DFT results

We ran HSE06 hybrid DFT on cubic Fe₃MnCo₄ (Im3̄m, no. 229) and found that its net magnetization is 2.4 μB per atom.